Calculated properties

We ran r2SCAN on HSE06 geometries on Zr on Al's site next to interstitial H in alpha-Al2O3 [R-3c] (charge +1, spin 1/2, about C1 symmetry, nucleus: O with 4 Al at 1.88 to 1.99 Å and 1 H at 2.15 Å, 2.15 Å from the atom with the most spin) (remark: this charge is never the stable one) and found that its eQV_zz/h at the ¹⁷O nucleus is 2.02 MHz and its spin-up minus spin-down electron count in the atom's Voronoi cell is 0.032 electrons.
We ran r2SCAN on HSE06 geometries on a Re dopant on a Hf site (ReHf) in m-HfO2 (charge +2, spin 1/2, about C1 symmetry, nucleus: O with 1 Re at 1.98 Å and 2 Hf at 2.11 to 2.12 Å, 1.98 Å from the atom with the most spin) and found that its eQV_zz/h at the ¹⁷O nucleus is -4.57 MHz and its spin-up minus spin-down electron count in the atom's Voronoi cell is 0.024 electrons.